First-principles data

- Ti3Pt3Ge2Si in C222: GGA-PBE harmonic mean of the directional hole effective masses 0.688 m₀, energy relative to the ordered I-4m2 structure -0.576 meV atom⁻¹
- CsKMgSe2 in P-4m2: r²SCAN (remark: doubtful) harmonic mean of the directional hole effective masses 1.508 m₀
- Al3P2As in P3m1, +3.38% shear strain between [11-20] and [1-100]: GGA-PBEsol harmonic mean of the directional hole effective masses 0.317 m₀, strain energy per atom 3.607 meV atom⁻¹, σ_shear 1.613 GPa
- monoclinic SbNb₂VO₁₀ in Pm, #6: r²SCAN harmonic mean of the directional hole effective masses 2.182 m₀